First-principles data

Within PBEsol on HSE06 geometries, Zn on Si's site next to interstitial Fe in diamond cubic Si in Fd-3m (charge -1, spin 3/2, about C3v symmetry, nucleus: Si with 4 Si at 2.35 to 2.39 Å and 1 Fe at 2.80 Å, 2.8 Å from the atom with the most spin, mean of 3 alike) (remark: the isotropic part lacks core polarization) is found to have an isotropic ²⁹Si hyperfine coupling a of -6.81 MHz and an axial ²⁹Si hyperfine coupling b (A∥ = a + 2b) of 0.56 MHz.